First-principles data

formula, case, method, remark, result
a free-standing (010) film of 6 cation layers cut from monoclinic (P21/c) ZrO2, with 1 HCl taken up on each face per 27 Å² cell, r²SCAN+rVV10, not checked against measurements; sensitive to the arrangement of H; the k-mesh can miss a band edge, "electron affinity (from the bulk band edge, mean of both faces) 4.22 eV"
free-standing (010) slab of polar orthorhombic (Pca21) HfO₂ with 6 cation layers, "polar axis c, with 1 × (O replaced by 2 Cl) on each face per 26 Å² cell", one-shot HSE06 on r²SCAN+rVV10 orbitals and geometries, not checked against measurements; the k-mesh can miss a band edge, "electron affinity (from the bulk band edge, mean of both faces) 3.40 eV"
free-standing (001) slab of polar orthorhombic (Pca21) Hf₀.₅Zr₀.₅O₂ with 6 cation layers, "polar axis c, Hf and Zr in alternate planes, in-plane lattice relaxed, with areas as cut, with 1 × (OH⁻ added on the positive face and H⁺ added on the negative face) per 26 Å² cell", HSE06 on r²SCAN+rVV10 geometries, not checked against measurements; sensitive to the arrangement of H; the k-mesh can miss a band edge, "electron affinity (from the bulk band edge, polarization's positive face) 1.82 eV; electron affinity (from the bulk band edge, polarization's negative face) 1.57 eV"
6-cation-layer rutile (P42/mnm) TiO₂(101) slab in vacuum, "2×1 cell, with 2 HCl taken up on each face per 50 Å² cell", one-shot HSE06 on r²SCAN+rVV10 orbitals and geometries, not checked against measurements; sensitive to the arrangement of H; one-shot gaps come out too wide in this compound; the k-mesh can miss a band edge, "electron affinity (from the bulk band edge, mean of both faces) 4.90 eV"